DFT results

r²SCAN gives F_O in amorphous Ga-Zn oxide (Ga:Zn = 1:5) (at an O site originally bonded to Ga at 1.84 Å, Zn at 1.96 Å, Zn at 2.06 Å, Zn at 2.15 Å) (remark: a learned potential made the glass; not checked against measurements; one site in one model; the ion has left its site, so it's more like an interstitial near a neutral vacancy) a (+/−) transition level below the conduction band of -0.38 eV.
r²SCAN predicts that Cl_O in amorphous In-Ga-Zn-O (In:Ga:Zn = 3:1:1) (at an O site originally bonded to Zn at 2.07 Å, In at 2.12 Å, In at 2.16 Å, In at 2.22 Å) (remark: a learned potential made the glass; not checked against measurements; one site in one model; the ion has left its site, so it's more like an interstitial near a neutral vacancy; in a larger cell the conduction band may take its electrons) has a (+/−) transition level below the conduction band of -1.11 eV.
r²SCAN predicts that N_O in amorphous In-Ga oxide (In:Ga = 1:2) (at an O site originally bonded to Ga at 1.78 Å, In at 2.05 Å, In at 2.12 Å) (remark: a learned potential made the glass; not checked against measurements, and a related check on crystals missed; a single hole may be bound too weakly; one site in one model; includes a lasting rearrangement of the glass; the holes would rather be in the valence band) has a (+/0) donor level below the conduction band of 1.75 eV and a (+/0) donor level above the valence band of -0.01 eV.
HSE06 gives Cl on O's site in amorphous InGaZnO4 (at an O site originally bonded to Ga at 1.89 Å, Ga at 1.89 Å, In at 2.20 Å) (remark: a learned potential made the glass; not checked against measurements; one site in one model) a (+/−) transition level below the conduction band of -0.78 eV.
HSE06 gives oxygen interstitial (O_i) in a-In-Ga-Zn-O with In:Ga:Zn = 1:3:2 (at a site where it rests at charge 0 as a peroxide ion, with O bonded to Ga at 1.89 Å, In at 2.13 Å, and O bonded to Ga at 1.93 Å, In at 2.55 Å) (remark: a learned potential made the glass; not checked against measurements, and a related check on crystals missed; the RPA puts such levels lower in energy; one site in one model) a (0/2−) transition level below the conduction band of 1.22 eV.
r²SCAN gives molecular O<sub>2</sub> at an interstitial site in a-In-Zn-O (In:Zn atomic ratio 2:1) (at a site beside a void where it rests at charge 0 as a triplet O2 molecule, with O bonded to Zn at 2.20 Å, and O bonded to Zn at 2.22 Å) (remark: a learned potential made the glass; not checked against measurements, and a related check on crystals missed; one site in one model) a (0/2−) transition level below the conduction band of 0.47 eV.
r²SCAN gives F on O's site in amorphous In-Ga-Zn oxide (In:Ga:Zn = 1:3:6) (at an O site originally bonded to Ga at 1.84 Å, Zn at 1.99 Å, Zn at 2.01 Å, Zn at 2.07 Å) (remark: a learned potential made the glass; not checked against measurements; one site in one model; in a larger cell the conduction band may take its electrons) a (+/−) transition level below the conduction band of -0.71 eV.
HSE06 (relaxed in HSE06) gives Cl_O in amorphous In-Ga-Zn-O (In:Ga:Zn = 2:2:1) (at an O site originally bonded to Ga at 1.82 Å, Ga at 1.86 Å, Zn at 1.95 Å) (remark: a learned potential made the glass; not checked against measurements; one site in one model; includes a lasting rearrangement of the glass) a (+/−) transition level below the conduction band of -0.48 eV.
r²SCAN predicts that an O vacancy holding two H in amorphous In-Ga-Zn oxide (In:Ga:Zn = 3:2:1) (mean over sites) (remark: a learned potential made the glass; not checked against measurements; the RPA puts such levels lower in energy) has a (2+/0) transition level below the conduction band of -0.87 eV and a trap depth below E<sub>C</sub> of the (+2/0) level, after any downhill migration hop in each charge state of -0.81 eV.
DD-PBE0 predicts that N_O in amorphous In-Ga-Zn-O (In:Ga:Zn = 5:1:6) (mean over sites) (remark: a learned potential made the glass; not checked against measurements, and a related check on crystals missed) has a (+/−) transition level below the conduction band of 0.82 eV and a (+/−) transition level above the valence band of 2.08 eV.
r²SCAN gives amorphous gallium zinc oxide (Ga:Zn = 5:1 in atomic ratio) with interstitial hydrogen (174-atom sample no. 5) (remark: a learned potential made the glass; not checked against measurements; the RPA puts such levels lower in energy) a charge transition level ε(+1/-1) below the CBM using the lowest-energy site of each charge state (-1 state restricted to the hydride) of -0.33 eV and a (+1/-1) charge transition level below the conduction band minimum, between the most stable site of each charge state of -0.25 eV.
HSE06 (relaxed in HSE06) predicts that oxygen interstitial (O_i) in a-In-Ga-Zn-O with In:Ga:Zn = 2:1:2 (mean over sites) (remark: a learned potential made the glass; not checked against measurements, and a related check on crystals missed; the RPA puts such levels lower in energy) has a (0/2−) transition level below the conduction band of 0.77 eV.
r²SCAN gives a peroxy linkage formed by self-trapped holes (charge state +2) in an amorphous oxide of In and Zn in the atomic ratio 1:5 (on atoms within a few Å of an O site at the top of the valence band, originally bonded to Zn at 1.89 Å, Zn at 1.91 Å, Zn at 1.93 Å) (remark: a learned potential made the glass; not checked against measurements, and a related check on crystals missed; one site in one model; the holes would rather be in the valence band) a (2+/0) transition level below the conduction band of 1.39 eV and a (2+/0) transition level above the valence band of -0.47 eV.
r²SCAN predicts that an interstitial O2 molecule in amorphous In-Ga-Zn oxide (In:Ga:Zn = 10:1:1) (at a site beside a void where it rests at charge 0 as a triplet O2 molecule, with O bonded to no metal, and O bonded to no metal) (remark: a learned potential made the glass; not checked against measurements, and a related check on crystals missed; one site in one model) has a (0/−) acceptor level below the conduction band of 0.18 eV.
HSE06 predicts that a substitutional nitrogen impurity (N_O) in amorphous In<sub>2</sub>O<sub>3</sub> (mean over 8 sites with 4 In around the replaced O) (remark: a learned potential made the glass; not checked against measurements, and a related check on crystals missed; a single hole may be bound too weakly) has a (+/0) donor level below the conduction band of 0.07 eV, a (0/−) acceptor level below the conduction band of 0.53 eV, a (+/0) donor level above the valence band of 1.93 eV and a (0/−) acceptor level above the valence band of 1.46 eV.
r²SCAN predicts that N_O in amorphous In-Ga-Zn-O (In:Ga:Zn = 1:4:1) (at an O site originally bonded to Ga at 1.85 Å, Ga at 1.90 Å, Ga at 2.13 Å, Zn at 2.20 Å) (remark: a learned potential made the glass; not checked against measurements, and a related check on crystals missed; the RPA puts such levels lower in energy; one site in one model; includes a lasting rearrangement of the glass) has a (+/−) transition level below the conduction band of 0.68 eV.
HSE06 predicts that interstitial O in amorphous In-Ga-Zn oxide (In:Ga:Zn = 1:1:4) (at a site where it rests at charge 0 as a peroxide ion, with O bonded to Zn at 2.09 Å, Zn at 2.48 Å, In at 2.58 Å, and O bonded to Zn at 2.07 Å, In at 2.20 Å, In at 2.23 Å) (remark: a learned potential made the glass; not checked against measurements, and a related check on crystals missed; a single hole may be bound too weakly; one site in one model) has a (0/−) acceptor level below the conduction band of 0.84 eV, a (−/2−) double acceptor level below the conduction band of 1.11 eV, a (0/−) acceptor level above the valence band of 1.54 eV and a (−/2−) double acceptor level above the valence band of 1.27 eV.
DD-PBE0 predicts that N_O in amorphous In-Zn oxide (In:Zn = 1:1) (at an O site originally bonded to Zn at 1.93 Å, Zn at 1.95 Å, In at 2.05 Å, Zn at 2.18 Å) (remark: a learned potential made the glass; not checked against measurements, and a related check on crystals missed; one site in one model) has a (+/−) transition level below the conduction band of 0.69 eV and a (+/−) transition level above the valence band of 1.97 eV.
HSE06 predicts that interstitial O in amorphous In-Ga-Zn oxide (In:Ga:Zn = 1:1:2) (at a site where it rests at charge 0 as a peroxide ion, with O bonded to Ga at 2.13 Å, Zn at 2.16 Å, In at 2.22 Å, and O bonded to Ga at 1.91 Å, Zn at 2.10 Å, Zn at 2.11 Å) (remark: a learned potential made the glass; not checked against measurements, and a related check on crystals missed; a single hole may be bound too weakly; one site in one model) has a (0/−) acceptor level below the conduction band of 0.60 eV and a (0/−) acceptor level above the valence band of 1.80 eV.
r²SCAN gives amorphous indium zinc oxide (In:Zn = 1:2 in atomic ratio) with interstitial hydrogen (156-atom sample no. 7) (remark: a learned potential made the glass; not checked against measurements; the RPA puts such levels lower in energy; corrected for the glass's own relaxation; the trap may ionise in a larger cell) a (+1/-1) charge transition level below the conduction band minimum, between the most stable site of each charge state of -0.85 eV.
DD-PBE0 gives an interstitial O<sub>2</sub> molecule in a-InGaZnO of composition In:Ga:Zn = 5:1:3 (at a site beside a void where it rests at charge 0 as a triplet O2 molecule, with O bonded to Zn at 2.47 Å, In at 2.64 Å, and O bonded to Zn at 2.40 Å) (remark: a learned potential made the glass; not checked against measurements, and a related check on crystals missed; one site in one model) a (0/2−) transition level below the conduction band of 1.01 eV.
r²SCAN gives F_O in amorphous In-Ga-Zn-O (In:Ga:Zn = 3:1:2) (at an O site originally bonded to Zn at 1.96 Å, Zn at 2.05 Å, In at 2.11 Å, In at 2.31 Å) (remark: a learned potential made the glass; not checked against measurements; one site in one model; in a larger cell the conduction band may take its electrons) a (+/−) transition level below the conduction band of -1.11 eV.
HSE06 (relaxed in HSE06) gives N_O in amorphous In-Ga oxide (In:Ga = 1:1) (at an O site originally bonded to Ga at 1.83 Å, In at 2.09 Å, In at 2.10 Å) (remark: a learned potential made the glass; not checked against measurements, and a related check on crystals missed; one site in one model; includes a lasting rearrangement of the glass) a (+/0) donor level below the conduction band of 1.91 eV, a (+/−) transition level above the valence band of 1.37 eV and a (+/0) donor level above the valence band of 0.63 eV.
r2SCAN+rVV10 predicts that substitutional C at the B site with an adjacent H adatom in a freestanding h-BN monolayer (remark: the same atoms are lower as another defect; the conduction band edge is a weakly bound state; such values missed their lab check) has a (2+/0) transition level below the conduction band of 6.19 eV.
DD-PBE0 gives an interstitial O2 molecule in amorphous In-Ga-Zn oxide (In:Ga:Zn = 2:1:1) (at a site beside a void where it rests at charge 0 as a triplet O2 molecule, with O bonded to In at 2.43 Å, and O bonded to no metal) (remark: a learned potential made the glass; not checked against measurements, and a related check on crystals missed; one site in one model) a (0/2−) transition level below the conduction band of 0.91 eV, a (0/−) acceptor level below the conduction band of 1.21 eV and a (−/2−) double acceptor level below the conduction band of 0.61 eV.
HISS predicts that N_O in amorphous In-Ga oxide (In:Ga = 3:1) (at an O site originally bonded to Ga at 1.81 Å, Ga at 1.99 Å, In at 2.10 Å) (remark: a learned potential made the glass; not checked against measurements, and a related check on crystals missed; one site in one model; includes a lasting rearrangement of the glass) has a (+/−) transition level below the conduction band of 0.75 eV and a (+/−) transition level above the valence band of 2.46 eV.
DD-PBE0 gives N_O in amorphous Ga-Zn oxide (Ga:Zn = 1:1) (at an O site originally bonded to Ga at 1.83 Å, Ga at 1.88 Å, Zn at 1.99 Å) (remark: a learned potential made the glass; not checked against measurements, and a related check on crystals missed; one site in one model) a (+/−) transition level below the conduction band of 1.83 eV and a (+/−) transition level above the valence band of 2.40 eV.
HISS predicts that O-vacancy defect in a-In-Ga-Zn-O of metal composition In:Ga:Zn = 2:1:3 (atomic) (162-atom sample no. 7) (remark: a learned potential made the glass; not checked against measurements) has a (+2/0) charge transition level below the conduction band minimum, between the most stable site of each charge state of 0.03 eV.
r²SCAN gives F on O's site in amorphous In-Ga-Zn oxide (In:Ga:Zn = 4:1:1) (mean over sites) (remark: a learned potential made the glass; not checked against measurements; some sites trap no further electrons; some of its traps are shallow in r2SCAN, and may ionise in a larger cell) a (+/−) transition level below the conduction band of -1.35 eV.
HSE06 predicts that Cl_O in amorphous In-Ga-Zn-O (In:Ga:Zn = 1:2:1) (at an O site originally bonded to Ga at 1.84 Å, Ga at 1.87 Å, Zn at 2.33 Å) (remark: a learned potential made the glass; not checked against measurements; one site in one model) has a (+/−) transition level below the conduction band of -0.84 eV.
HISS gives amorphous indium zinc oxide (In:Zn = 5:1 in atomic ratio) with interstitial oxygen (at a site where it rests at charge 0 as a peroxide ion, with O bonded to In at 2.24 Å, In at 2.26 Å, In at 2.48 Å, and O bonded to Zn at 1.99 Å, In at 2.16 Å, In at 2.47 Å) (remark: a learned potential made the glass; not checked against measurements, and a related check on crystals missed; a single hole may be bound too weakly; one site in one model; a lower form of another sort isn't counted) a (0/−) acceptor level below the conduction band of 0.19 eV, a (−/2−) double acceptor level below the conduction band of 1.67 eV, a (0/−) acceptor level above the valence band of 2.63 eV and a (−/2−) double acceptor level above the valence band of 1.15 eV.
r²SCAN gives a self-trapped hole center in the peroxide configuration (q = +2) in amorphous In-Ga-Zn oxide (2:3:1 cation ratio) (on atoms within a few Å of an O site at the top of the valence band, originally bonded to Ga at 1.80 Å, Ga at 1.90 Å, Ga at 2.01 Å) (remark: a learned potential made the glass; not checked against measurements, and a related check on crystals missed; one site in one model; the holes would rather be in the valence band) a (2+/0) transition level below the conduction band of 1.84 eV and a (2+/0) transition level above the valence band of -0.49 eV.